Computed values

At the PBEsol level, diffusion of the interstitial F along the coincidence interface of tetragonal MoSi2(110) with Ta-terminated WC-type TaN(0001) (matched at 4:9 surface cells, rotated by 0.1°, TaN strained by 2.8% and 2.5%) (remark: the same calculation in r2SCAN missed its lab check; an idealized interface) shows a defect formation energy at the boundary minus that of the same defect in bulk MoSi2 of -3.83 eV.
At the RPBE level, diffusion of the interstitial H along the coincidence interface of tetragonal MoSi2(110) with β-Si3N4(0001) (matched at 3:1 surface cells, rotated by 29.9°, Si3N4 strained by 3.1% and 2.8%) (remark: the same calculation in r2SCAN missed its lab check; an idealized interface; some host atoms leave their sites in the lowest form) shows a defect formation energy at the boundary minus that of the same defect in bulk MoSi2 of -1.81 eV.
According to PBEsol, diffusion of the pair of substitutional S and a vacancy on Si sites along the (211) twin boundary in C11b MoSi2 (remark: not checked against measurements) has a defect formation energy at the boundary minus that of the same defect in bulk MoSi2 of -1.16 eV.
At the rev-vdW-DF2 level, diffusion of the Mo vacancy along the coincidence interface of tetragonal MoSi2(110) with two sheets of graphene (4:13 surface unit cell match, twist angle 13.9°, graphene strain 2.1% and 1.8%) (remark: the same calculation in r2SCAN missed its lab check; an idealized interface) shows a defect formation energy at the boundary minus that of the same defect in bulk MoSi2 of -2.04 eV.